DFT results

* inverse perovskite AlNTi3, +3% [110] uniaxial strain, lateral dimensions fixed: LDA (remark: without LO-TO splitting) highest zone-center phonon frequency 666 cm⁻¹
* AlAs3In3Sb in R3m: PBEsol (remark: doubtful: the gap is so narrow that the bands may be crossed or inverted) calculated smallest direct gap 0.045 eV
* O4SiTi in P2: PBEsol (remark: doubtful) mean electron effective mass 5.17 electron masses
* SnSiO4 in C2: PBE formation energy -1.99 eV per atom